Simulation summary

compound & symmetry & system & theory & result \\
\hline
Mo & Im-3m & W-O pair (W on Mo's site and interstitial O), 108-site supercell, 1.94 Å apart, sharing no host neighbours, O beside 4 Mo & r2SCAN meta-GGA & shortest oxygen-molybdenum distance 1.94 angstrom \\
Mo$_{2}$C (molybdenum hemicarbide) & Pbcn & oxygen interstitial migration, at the highest saddle for diffusion in three dimensions, O next to 4 Mo and 3 C & r2SCAN meta-GGA & shortest oxygen-molybdenum distance 1.94 angstrom; shortest oxygen-carbon distance 2.28 angstrom; distance from O to the nearest ideal Mo lattice site 1.55 angstrom; jump length λ of the oxygen atom 1.62 angstrom \\